When monoclinic Cu₂MgSiSSe₃ (#8) ((001) biaxial strain, ε = -0.8%) is calculated with DFT (LDA), the theoretical minimum direct energy gap is 0.878 eV.